Simulation summary

1. SnGeSi (space group Cm), (010) surface, 8.3 Å film, hydrogen-capped: HSE06 theoretical direct gap E_g,dir 1.903 eV
2. trigonal ZnGeN₂ (zinc germanium nitride) (space group P3m1, #156), (11-20) face, film 6.4 angstroms in thickness: PBEsol theoretical direct gap E_g,dir 0.397 eV; vs experiment: bulk ZnGeN2 (orthorhombic, Pna21): band gap 3.3 eV
3. orthorhombic CaO₅Ti₂ (space group Pmmn, #59), (010) face, film 17.6 angstroms in thickness: PBE theoretical direct gap E_g,dir 3.186 eV
4. 6H-zinc sulfide, (10-10) face, film 4.4 angstroms in thickness: HSE06@PBE theoretical direct gap E_g,dir 1.826 eV; vs experiment: bulk ZnS (6H, P63mc): band gap 3.84 eV
5. wurtzite AlP (space group P63mc), (10-10) surface, 16.7 Å film: PBE0@PBE theoretical direct gap E_g,dir 3.350 eV; vs experiment: bulk AlP (zincblende, F-43m): smallest direct gap 3.58 eV (300 K)
6. Na4SbVAs4 (space group I222): PBE theoretical direct gap E_g,dir 1.183 eV
7. monoclinic Br₄Nb₂S₃Se (space group Cm, #8), atomically thin sheet, number of layers: 1: r2SCAN+D3(BJ) theoretical direct gap E_g,dir 1.706 eV
8. indium antimonide-I, (110) face, film 14.1 angstroms in thickness: PBE theoretical direct gap E_g,dir 0.406 eV; vs experiment: bulk InSb (zincblende, F-43m): band gap 0.18 eV (298 K)
9. AgBiS (space group Pnma), (010) surface, 4.4 Å film: HSEsol theoretical direct gap E_g,dir 0.973 eV
10. cubic diamond (carbon): HSE06@PBE theoretical direct gap E_g,dir 6.925 eV; vs experiment: smallest direct gap 7.02 eV (diamond, single crystal, 295 K, type IIb, optical)
11. YSc2N3 (space group Immm), (010) surface, 9.3 Å film: HSE03 theoretical direct gap E_g,dir 0.890 eV
12. monoclinic ordered Hf₀.₅Zr₀.₅O₂ (space group P2₁/m, #11), (010) face, film 7.2 angstroms in thickness: HSE06@PBE theoretical direct gap E_g,dir 5.595 eV
13. SnGeO4 (space group P21/c), (010) surface, 4.7 Å film: HSE06@PBE theoretical direct gap E_g,dir 3.511 eV
14. SnSi2Ge3 (space group Cm), (010) surface, 6.1 Å film, hydrogen-capped: PBEsol theoretical direct gap E_g,dir 1.342 eV
15. tetragonal HfSiO₄ (hafnium silicate) (space group I4₁/amd, #141): PBE theoretical direct gap E_g,dir 5.988 eV
16. cotunnite-type CaH2 (space group Pnma), (010) surface, 3.5 Å film: PBEsol theoretical direct gap E_g,dir 3.367 eV